formula  space group  case  functional  remark  result  experiment
Sn2OFI  Cmme  -  r2SCAN  -  relative permittivity εr (electronic contribution, averaged over directions) 6.362; long-wavelength index of refraction (isotropic average) 2.522  -
B1 lead monotelluride  -  under uniaxial strain of +2.25% in the [110] direction  N12  doubtful  relative permittivity εr (electronic contribution, averaged over directions) 27.21; long-wavelength index of refraction (isotropic average) 5.216  PbTe (NaCl type, Fm-3m): electronic permittivity 34 (4.2 K, from magnetoplasma fit, n-type, strip-line magnetoplasma spectroscopy); unstrained PbTe (Fm-3m): refractive index 5.64 (infrared)
CdV₂O₆ (cadmium metavanadate)  C2/m  with the lattice vectors of ZnV₂O₆  PBEsol  -  relative permittivity εr (electronic contribution, averaged over directions) 4.899; long-wavelength index of refraction (isotropic average) 2.213  -
SrB₂HfO₆  R3̄c  with the lattice vectors of BaB₂HfO₆  r2SCAN+D3(BJ)  -  relative permittivity εr (electronic contribution, averaged over directions) 3.079; long-wavelength index of refraction (isotropic average) 1.755; birefringence (ne − no) -0.147  -
Mg2SiS4  Fd-3m  -  PBEsol  doubtful  relative permittivity εr (electronic contribution, averaged over directions) 6.031; long-wavelength index of refraction (isotropic average) 2.456  -
Al4GaN5  Immm  -3.6% biaxial strain in the (001) plane, other dimensions held  HLE16  -  relative permittivity εr (electronic contribution, averaged over directions) 5.010; long-wavelength index of refraction (isotropic average) 2.238  -
AlInSSe₂  Cc  -  PBEsol  -  relative permittivity εr (electronic contribution, averaged over directions) 6.694; long-wavelength index of refraction (isotropic average) 2.587  -
FrNa₂AsSe₄  I4̄2m  with the lattice vectors of FrNa₂AsS₄  PBEsol  doubtful  relative permittivity εr (electronic contribution, averaged over directions) 5.207; long-wavelength index of refraction (isotropic average) 2.282  -